First-principles data

Calculations on V6C3N in R3 with r2SCAN meta-GGA yield an interband ε2 (3 eV) of 12 and an interband ε2 (5 eV) of 12.

Calculations on Y2ScIr2 in C2/m with r2SCAN meta-GGA yield an interband ε2 (3 eV) of 15 and an interband ε2 (5 eV) of 8.4.

Calculations on Ca2NiPt4Ge3 in P-4m2 with r2SCAN meta-GGA yield an interband ε2 (3 eV) of 8.2 and an interband ε2 (5 eV) of 7.1.

Calculations on Sr2Pt3Zn4Sn in P-4m2 with r2SCAN meta-GGA yield an interband ε2 (0.5 eV) of 80, an interband ε2 (0.75 eV) of 37, an interband ε2 (1 eV) of 34, an interband ε2 (1.25 eV) of 22, an interband ε2 (1.5 eV) of 22 and an interband ε2 (2 eV) of 19.

With r2SCAN meta-GGA, we obtain for Zr6CO in P-31c an interband ε2 (3 eV) of 12 and an interband ε2 (5 eV) of 8.6.

Calculations on Sc3InSn2 in C2/c with r2SCAN meta-GGA yield an interband ε2 (0.5 eV) of 48, an interband ε2 (0.75 eV) of 39, an interband ε2 (1 eV) of 36, an interband ε2 (1.25 eV) of 32, an interband ε2 (1.5 eV) of 26 and an interband ε2 (2 eV) of 23.

Calculations on PdAl2 in I4/mmm with r2SCAN meta-GGA yield an interband ε2 (0.5 eV) of 32, an interband ε2 (0.75 eV) of 23, an interband ε2 (1 eV) of 15, an interband ε2 (1.25 eV) of 19, an interband ε2 (1.5 eV) of 27 and an interband ε2 (2 eV) of 17.

With r2SCAN meta-GGA, we obtain for CaPd4Si3 in P4/mmm an interband ε2 (3 eV) of 7.3 and an interband ε2 (5 eV) of 6.6.

With r2SCAN meta-GGA, we obtain for Sc2IrAl3 in P6_3/mmc an interband ε2 (3 eV) of 12 and an interband ε2 (5 eV) of 9.2.

Calculations on Pr12Re5C15 in P-62m with r2SCAN meta-GGA yield an interband ε2 (3 eV) of 16 and an interband ε2 (5 eV) of 8.6.

With r2SCAN meta-GGA, we obtain for CaAg3Au2 in C2/m an interband ε2 (0.5 eV) of 84, an interband ε2 (0.75 eV) of 62, an interband ε2 (1 eV) of 40, an interband ε2 (1.25 eV) of 25, an interband ε2 (1.5 eV) of 19 and an interband ε2 (2 eV) of 9.5.

Calculations on Ba6Au2Zn in Fmmm with r²SCAN+rVV10 yield an interband ε2 (0.5 eV) of 17, an interband ε2 (0.75 eV) of 21, an interband ε2 (1 eV) of 26, an interband ε2 (1.25 eV) of 26, an interband ε2 (1.5 eV) of 16 and an interband ε2 (2 eV) of 7.7.

With r2SCAN meta-GGA, we obtain for Mg7Sb in Fm-3m an interband ε2 (3 eV) of 7.1 and an interband ε2 (5 eV) of 1.5.

Calculations on LaZn11Ga in C2/m with r2SCAN meta-GGA yield an interband ε2 (0.5 eV) of 56, an interband ε2 (0.75 eV) of 41, an interband ε2 (1 eV) of 42, an interband ε2 (1.25 eV) of 47, an interband ε2 (1.5 eV) of 57 and an interband ε2 (2 eV) of 44.

With r2SCAN meta-GGA, we obtain for SrCa2Pd8Pt in R-3m an interband ε2 (3 eV) of 9.3 and an interband ε2 (5 eV) of 5.0.

With r2SCAN meta-GGA, we obtain for BaAgIn2Pb in I4mm an interband ε2 (3 eV) of 11 and an interband ε2 (5 eV) of 3.7.

With r2SCAN meta-GGA, we obtain for Sr3ZnIn2 in Cmmm an interband ε2 (0.5 eV) of 53, an interband ε2 (0.75 eV) of 21, an interband ε2 (1 eV) of 15, an interband ε2 (1.25 eV) of 17, an interband ε2 (1.5 eV) of 15 and an interband ε2 (2 eV) of 11.

Calculations on Ca2Au6Sn3 in P-62m with r2SCAN meta-GGA yield an interband ε2 (3 eV) of 10 and an interband ε2 (5 eV) of 5.2.

With r2SCAN meta-GGA, we obtain for InGa2 in I4/mmm an interband ε2 (0.5 eV) of 105, an interband ε2 (0.75 eV) of 60, an interband ε2 (1 eV) of 45, an interband ε2 (1.25 eV) of 43, an interband ε2 (1.5 eV) of 45 and an interband ε2 (2 eV) of 16.

With r2SCAN meta-GGA, we obtain for NbNiRhIr in Pmmm an interband ε2 (3 eV) of 33 and an interband ε2 (5 eV) of 8.4.

Calculations on ScHf2Zr in Imm2 with r2SCAN meta-GGA yield an interband ε2 (3 eV) of 18 and an interband ε2 (5 eV) of 6.7.

With r2SCAN meta-GGA, we obtain for Ag2Zn2Sn in P4/mbm an interband ε2 (0.5 eV) of 89, an interband ε2 (0.75 eV) of 57, an interband ε2 (1 eV) of 51, an interband ε2 (1.25 eV) of 58, an interband ε2 (1.5 eV) of 44 and an interband ε2 (2 eV) of 19.

Calculations on LaPdAu2 in Pmmn with r2SCAN meta-GGA yield an interband ε2 (3 eV) of 11 and an interband ε2 (5 eV) of 8.6.

Calculations on YTa2Fe3 in P4/mmm with r2SCAN meta-GGA yield an interband ε2 (3 eV) of 21 and an interband ε2 (5 eV) of 13.